HSE06 run on cubic spinel Ge3N4 finished: calculated band gap = 3.44 eV
r2SCAN run on Ba2AgRuO5 (P4/mmm) finished: largest atomic moment = 1.44 μB, magnetisation = 0.00 T, lead of parallel spins over the best other order = -119 meV per magnetic atom
r2SCAN+U+rVV10 run on Cs2NbVBr6 (P-3m1) finished: density = 4.72 g/cm³, energy above competing phases = 45 meV/atom
PBE0 run on Li2BeOF2 (Cmc21) finished: formation energy = -2.90 eV/atom